First-principles data

We ran LDA on Y2InGaO6 (R3) and found that its energy of mixing from YInO3 and YGaO3 in the R32 structure is -3.942 meV/atom.